{"compound": "Ti7Ni6", "space_group": "R-3m", "system": "-0.75% biaxial strain in the (0001) plane", "method": "r2SCAN meta-GGA", "strain normal to the (0001) plane [%]": 0.646}